Calculated properties

Within GGA-PBE, the (100) surface of YSc4N5 (space group C2/m) (14.1 Å film) is found to have an electron affinity (EA) of 3.5 eV.

Within MACE-MPA-0 (machine-learned potential), CaMnSi (space group P4/nmm) (remark: doubtful: it relaxed to a cell whose proportions differ from the given one's by over 8%) is found to have a formation enthalpy of -0.4 eV per atom.

Within GGA-PBEsol, the Zn(Pd) defect in trigonal Au₂PdSn₃ (space group P3̄m1) (25% Zn) is found to have a density of electronic states g(E) within roughly 0.4 eV on either side of the Fermi level of 0.378 states/eV per atom.

Within PW91, the (001) surface of HfPdSi (space group Pnma) (15.2 Å film) (remark: doubtful: it includes the strain energy of another functional's geometry) is found to have a surface energy σ of 2.4 J m⁻².

Within GGA-PBEsol, orthorhombic GaAl₂P₃ (space group Imm2) is found to have a cell volume per atom of 20 Å3/atom.

Within GGA-PBEsol, the (101̄0) surface of trigonal MoCrC₂ (space group P3̄m1) (7.3 Å film) (remark: doubtful) is found to have an E_vac − EF of 4.7 eV.

hexagonal Mg₂Zr₃O₈ (space group P6₃mc) was studied in PBE0@PBE, where its calculated widest band gap in the vicinity of the Fermi level equals 6.712 eV and its calculated energy gap between occupied and unoccupied states equals 6.712 eV.

Within GGA-PBEsol, the (112̄0) surface of trigonal SnGe₂SeTe₂ (space group P3m1) (4.2 Å film) is found to have an ionization potential of 4.6 eV.

The (100) surface of monoclinic Mn₂AlAs (space group P2₁) (14.1 Å film) was studied in r²SCAN (remark: doubtful: it includes the strain energy of another functional's geometry), where its surface energy σ equals 1.1 J m⁻².

Within r2SCAN+rVV10, a two-dimensional crystal of WMoS₂Se₂ (remark: doubtful) is found to have an ionization potential of 6.1 eV.

Within DFT-LDA, the (010) surface of monoclinic Co₃NiSi₂ (space group P2₁/m) (3.7 Å film) is found to have a surface energy σ of 2.8 J m⁻².

The V(Mo) (q = 0) defect (site 1 of 3) in orthorhombic WMo₃S₈ (space group Pmm2) (24-atom cell, from the pure elements) was studied in PBE+D3(BJ), where its defect formation energy equals 6.9 eV.

The (101̄0) surface of hexagonal TiPdGe (space group P6̄2m) (9.5 Å film) was studied in GGA-PBEsol, where its E_vac − EF equals 4.5 eV.

Within GGA-PBE, Ge2TeSe (space group Pm) is found to have a cell volume per atom of 26 Å3/atom.

The (100) surface of Co4Pd3 (space group C2/m) (10.4 Å film) was studied in GGA-PBEsol, where its E_vac − EF equals 4.7 eV.

The (100) surface of orthorhombic La₂Ni₂Ga₃Al (space group Cmmm) (8.5 Å film) was studied in r²SCAN (remark: doubtful: it includes the strain energy of another functional's geometry), where its surface energy σ equals 1.4 J m⁻².